At the rev-vdW-DF2 level, ScGe<sub>2</sub>SbTe<sub>5</sub> in P3m1, trigonal (-2.4% biaxial strain in the (0001) plane) (remark: doubtful: the gap is so narrow that the bands may be inverted) shows a harmonic average of the effective mass of holes over crystal directions of 0.126 m0.

According to r²SCAN, Al2PAs in R3m has a harmonic average of the effective mass of holes over crystal directions of 0.306 m0.

According to rSCAN, SnZnO<sub>2</sub> in P2<sub>1</sub>/m, monoclinic (remark: doubtful) has a harmonic average of the effective mass of holes over crystal directions of 1.170 m0.

According to PBE, Y<sub>3</sub>Sc<sub>2</sub>InN<sub>6</sub> in P3m1, trigonal (-1% biaxial strain in the (0001) plane) has a harmonic average of the effective mass of holes over crystal directions of 0.431 m0, a strain-induced change in total energy of 3.416 meV per atom and an average in-plane stress (σ<sub>xx</sub> + σ<sub>yy</sub>)/2 (tensile > 0) of -3.997 GPa.

According to r²SCAN, Si2GeN4 in P21/m has a harmonic average of the effective mass of holes over crystal directions of 1.121 m0.

According to PBE, Hf3ZrO8 in C2/m (-2% biaxial strain in the (001) plane) has a harmonic average of the effective mass of holes over crystal directions of 2.467 m0, a strain-induced change in total energy of 9.689 meV per atom and an average in-plane stress (σ<sub>xx</sub> + σ<sub>yy</sub>)/2 (tensile > 0) of -6.179 GPa.

At the rev-vdW-DF2 level, magnesia in Fm-3m, cubic shows a harmonic average of the effective mass of holes over crystal directions of 0.867 m0.

According to r²SCAN, 2H-silver indium oxide (-2% biaxial strain in the (0001) plane) (remark: doubtful) has a harmonic average of the effective mass of holes over crystal directions of 1.196 m0.

At the mBJ level, natrite (soda ash) (remark: doubtful) shows a harmonic average of the effective mass of holes over crystal directions of 4.445 m0.

According to PBE, Al<sub>4</sub>PAs<sub>3</sub> in Pmm2, orthorhombic (+2.25% biaxial strain in the (001) plane, other dimensions held) has a harmonic average of the effective mass of holes over crystal directions of 0.245 m0.

At the PBE+SOC level, rutile germanium oxide (at 9 GPa) shows a harmonic average of the effective mass of holes over crystal directions of 1.257 m0.

At the WC level, Ag2Mg2CS in P4mm (on the lattice of Na2Mg2CS) shows a harmonic average of the effective mass of holes over crystal directions of 0.321 m0.